{"compound": "a-Te-Se-Sb (20 at.% Se and 16 at.% Sb, balance Te)", "method": "r2SCAN+rVV10", "remark": "a learned potential made the glass; this method failed its lab check; its conductivities tend to be low", "Allen-Feldman thermal conductivity (600 K) [W/(m K)]": 0.152}
{"compound": "amorphous Ge42S58", "method": "r2SCAN+rVV10", "remark": "a learned potential made the glass", "electronic dielectric constant": 6.60, "static dielectric constant": 12.7}
{"compound": "amorphous boron silicon calcium oxide (B0.38Si0.37Ca0.25O1.56)", "method": "r2SCAN with HSE06's shift", "remark": "a learned potential made the glass", "calculated Tauc gap [eV]": 6.698, "refractive index at 633 nm": 1.547}
{"compound": "amorphous zirconium tantalum titanium oxide (Zr0.54Ta0.24Ti0.22O2.12)", "method": "r2SCAN+rVV10", "remark": "a learned potential made the glass; this method failed its lab check; its conductivities tend to be low", "Allen-Feldman thermal conductivity (100 K) [W/(m K)]": 0.440, "Allen-Feldman thermal conductivity (150 K) [W/(m K)]": 0.627, "Allen-Feldman thermal conductivity (200 K) [W/(m K)]": 0.764, "Allen-Feldman thermal conductivity (250 K) [W/(m K)]": 0.864, "Allen-Feldman thermal conductivity (400 K) [W/(m K)]": 1.03, "Allen-Feldman thermal conductivity (500 K) [W/(m K)]": 1.08}
{"compound": "amorphous Ca60Al20Ga20", "method": "r2SCAN meta-GGA", "remark": "a learned potential made the glass; this method failed its lab check", "total thermal conductivity at 300 K [W/(m K)]": 3.03, "electronic thermal conductivity at 300 K [W/(m K)]": 2.64, "vibrational thermal conductivity at 300 K [W/(m K)]": 0.39}
{"compound": "a-Te-Sb (37 at.% Sb, balance Te)", "method": "r2SCAN+rVV10", "remark": "a learned potential made the glass", "density [g/cm³]": 5.899, "Young's modulus [GPa]": 21.776, "mean coordination": 2.639, "mean bond length [Å]": 2.899, "formation energy [eV/atom]": 0.002}
{"compound": "Zr3Ni metallic glass", "method": "r2SCAN meta-GGA", "remark": "a learned potential made the glass", "Kubo-Greenwood resistivity at 300 K [μΩ cm]": 157}
{"compound": "a-Nb2O5", "system": "F interstitial", "method": "HSE06 hybrid DFT", "remark": "this method missed its lab check; a learned potential made the glass", "standard deviation over sites of the vertical level above valence band (charge 0 to -1) [eV]": 0.19}
{"compound": "a-Te-As-Se-Ge (28 at.% As, 22 at.% Se and 21 at.% Ge, balance Te)", "method": "r2SCAN+rVV10", "remark": "a learned potential made the glass", "harmonic heat capacity (500 K) [J/(g K)]": 0.271, "harmonic heat capacity (600 K) [J/(g K)]": 0.272}
{"compound": "amorphous Si53Ca47 oxynitride with 37% N", "method": "r2SCAN meta-GGA", "remark": "a learned potential made the glass", "static dielectric constant": 10.790}
{"compound": "amorphous Sb15Ge11Te74", "method": "r2SCAN with HSE06's shift", "remark": "a learned potential made the glass", "refractive index at 1550 nm": 4.775}
{"compound": "a-La2Si2O7", "system": "F atom occupying an O site, averaged over sites, EF = E_VBM, relative to F2 and O2 molecules", "method": "r2SCAN meta-GGA", "remark": "the same calculation in HSE06 failed its lab check; a learned potential made the glass", "formation energy (charge +1) [eV]": -3.23, "formation energy (charge 0) [eV]": 0.97, "formation energy (charge -1) [eV]": 4.69}
{"compound": "a-(Si0.8Ti0.2)O2", "method": "r2SCAN+rVV10", "remark": "a learned potential made the glass; the cells have voids", "Cahill-Pohl minimum thermal conductivity at 300 K [W/(m K)]": 0.99, "Cahill-Pohl minimum thermal conductivity at high temperature [W/(m K)]": 1.1, "longitudinal speed of sound [km/s]": 5.46, "transverse speed of sound [km/s]": 3.27}
{"compound": "a-Se-Sb-Ge (34 at.% Sb and 27 at.% Ge, balance Se)", "method": "r2SCAN+rVV10", "remark": "a learned potential made the glass", "density [g/cm³]": 5.241, "Young's modulus [GPa]": 28.830, "mean coordination": 2.940, "mean bond length [Å]": 2.609, "formation energy [eV/atom]": -0.058}
{"compound": "a-S-As-Ge (19 at.% As and 9 at.% Ge, balance S)", "method": "r2SCAN+rVV10", "remark": "a learned potential made the glass; this method failed its lab check; its conductivities tend to be low", "Allen-Feldman thermal conductivity (100 K) [W/(m K)]": 0.145, "Allen-Feldman thermal conductivity (150 K) [W/(m K)]": 0.159, "Allen-Feldman thermal conductivity (200 K) [W/(m K)]": 0.166, "Allen-Feldman thermal conductivity (250 K) [W/(m K)]": 0.169, "Allen-Feldman thermal conductivity (400 K) [W/(m K)]": 0.174, "Allen-Feldman thermal conductivity (500 K) [W/(m K)]": 0.175}
{"compound": "a-Al2HfO5", "system": "Sn atom occupying an Al site, averaged over sites", "method": "HSE06 hybrid DFT", "remark": "this method failed its lab check; a learned potential made the glass", "transition level above valence band (+1/0) [eV]": 4.09, "transition level below conduction band (+1/0) [eV]": 1.64, "transition level above valence band (0/-1) [eV]": 2.91, "transition level below conduction band (0/-1) [eV]": 2.82, "transition level above valence band (+1/-1) [eV]": 3.50, "transition level below conduction band (+1/-1) [eV]": 2.23}
{"compound": "a-LaAlO3", "system": "Cl atom occupying an O site, averaged over sites, EF = E_VBM, relative to Cl2 and O2 molecules", "method": "HSE06 hybrid DFT", "remark": "this method failed its lab check; a learned potential made the glass", "formation energy (charge +1) [eV]": -0.25}
{"compound": "W-B-Zr metallic glass (36 at.% B and 13 at.% Zr, balance W)", "method": "r2SCAN meta-GGA", "remark": "a learned potential made the glass", "density [g/cm³]": 13.5}
{"compound": "a-SiN1.333", "system": "Cr atom occupying a Si site, averaged over sites", "method": "HSE06 hybrid DFT", "remark": "this method missed its lab check in oxides; a learned potential made the glass", "vertical level above valence band (charge 0 to -1) [eV]": 2.73, "vertical level below conduction band (charge 0 to -1) [eV]": 1.48, "vertical level above valence band (charge -1 to 0) [eV]": 0.84, "vertical level below conduction band (charge -1 to 0) [eV]": 3.37, "vertical level above valence band (charge -2 to -1) [eV]": 2.27, "vertical level below conduction band (charge -2 to -1) [eV]": 1.95}
{"compound": "amorphous zinc tin aluminum oxide (Zn0.61Sn0.32Al0.07O1.355)", "method": "r2SCAN+rVV10", "remark": "a learned potential made the glass", "harmonic heat capacity (100 K) [J/(g K)]": 0.200, "harmonic heat capacity (150 K) [J/(g K)]": 0.290, "harmonic heat capacity (200 K) [J/(g K)]": 0.360, "harmonic heat capacity (250 K) [J/(g K)]": 0.412, "harmonic heat capacity (300 K) [J/(g K)]": 0.449, "harmonic heat capacity (400 K) [J/(g K)]": 0.496}
{"compound": "a-HfSiO4", "system": "Ge atom occupying a Si site, averaged over sites", "method": "HSE06 hybrid DFT", "remark": "this method missed its lab check; a learned potential made the glass; only 1 of 6 sites gave a value", "vertical level above valence band (charge +1 to 0) [eV]": 1.82, "vertical level below conduction band (charge +1 to 0) [eV]": 4.19}
{"compound": "a-(Al0.55B0.45)2O3", "method": "r2SCAN+rVV10", "remark": "a learned potential made the glass", "harmonic heat capacity (500 K) [J/(g K)]": 1.10, "harmonic heat capacity (600 K) [J/(g K)]": 1.18}
{"compound": "a-Si0.299C0.377N0.325:H (23 at.% H, ρ = 2.001 g/cm³)", "method": "r2SCAN+rVV10", "remark": "a learned potential made the glass; this method failed its lab check; its conductivities tend to be low", "Allen-Feldman thermal conductivity at 300 K [W/(m K)]": 0.769, "thermal diffusivity at 300 K [mm²/s]": 0.446}
{"compound": "a-(Hf0.1Te0.9)O2", "method": "r2SCAN+rVV10", "remark": "a learned potential made the glass", "density [g/cm³]": 5.85}
{"compound": "a-IZO (In:Zn = 52:48)", "method": "r2SCAN meta-GGA", "remark": "a learned potential made the glass", "static dielectric constant": 14.797}
{"compound": "a-Se-As-Sb-Si (31 at.% As, 28 at.% Sb and 7 at.% Si, balance Se)", "method": "r2SCAN with HSE06's shift", "remark": "a learned potential made the glass", "refractive index at 1550 nm": 4.025}
{"compound": "amorphous Ti60Zr28Mg12 oxide", "method": "r2SCAN+rVV10", "remark": "a learned potential made the glass; this method failed its lab check; its conductivities tend to be low", "Allen-Feldman thermal conductivity at 300 K [W/(m K)]": 1.15, "thermal diffusivity at 300 K [mm²/s]": 0.435}
{"compound": "amorphous tantalum germanium oxide (Ta0.67Ge0.33O2.335)", "method": "r2SCAN+rVV10", "remark": "a learned potential made the glass", "mean Born charge (Ge) [e]": 3.89, "mean Born charge (O) [e]": -2.25, "mean Born charge (Ta) [e]": 5.95}
{"compound": "a-Si17.2Al9.4Zr9.4Sr4.9O33.1N26", "method": "r2SCAN+rVV10", "remark": "a learned potential made the glass", "density [g/cm³]": 3.76}
{"compound": "a-Sb-Se-Ge-Te (25 at.% Se, 24 at.% Ge and 23 at.% Te, balance Sb)", "method": "r2SCAN with HSE06's shift", "remark": "a learned potential made the glass; this method failed a lab check: Tauc gap, between like materials", "calculated Tauc gap [eV]": 0.577}
{"compound": "Co-B metallic glass (32 at.% B, balance Co)", "method": "r2SCAN meta-GGA", "remark": "a learned potential made the glass", "harmonic heat capacity (500 K) [J/(g K)]": 0.529, "harmonic heat capacity (600 K) [J/(g K)]": 0.541}
{"compound": "a-Hf-Pb-Si-O (cation ratio Hf:Pb:Si = 83:12:5)", "method": "r2SCAN+rVV10", "remark": "a learned potential made the glass", "electronic dielectric constant": 4.29, "static dielectric constant": 19.3}